First-principles data

At the DFT-PBEsol level, substitutional Al on the Si site (10-fold site) in TiZrGe₂Si₂ [#5] (12.5% Al-doped) shows a N(E) within ~0.4 eV of E_F of 0.392 states/eV per atom.